Formula; Symmetry; Case; Method; Remark; Result
TaWS4; P-6m2; P substituting for S (next to 3 Ta), 1 in 16; PBE+D3(BJ); -; electronic density of states near the Fermi level (within about 0.4 eV) 0.350 states/eV per atom
TiFeSb; -; (110) film, about 8 Å thick; PBEsol; -; "lattice parameter a 4.154 angstrom; b 5.874 angstrom; average distance from each atom to its closest neighbor 2.406 angstrom; distance between the outermost atomic planes 6.314 angstrom"
rock-salt HfN (110) surface; -; t_film = 12.7 Å; MACE-MPA-0 (machine-learned potential); -; surface energy per unit area 2.4 J m-2
GeO4Si (110) surface; C222_1, No. 20; t_film = 15.2 Å; vdW-DF2; doubtful: it includes the strain energy of another functional's geometry; surface energy per unit area 1.2 J m-2
vulcanite CuTe; -; isolated sheet, 4 monolayers; rVV10; -; electronic density of states near the Fermi level (within about 0.2 eV) 0.431 states/eV per atom
rhombohedral B4C; R-3m, No. 166; neutral B vacancy (V_B) (next to 6 B), in the carbon-rich limit, using a cell of 30 atoms; PBEsol; -; ΔE_f 5.0 eV
Ge3O8Si; Pmmm, No. 47; Sb atom occupying a Ge lattice site (Sb_Ge) (site 3 of 3), on 1 of 12 sublattice sites; PBEsol; -; ΔE_sub 3.3 eV
In2AlP2Sb; Imm2; (010) surface, 10.7 Å film; LDA; -; ionization potential 4.8 eV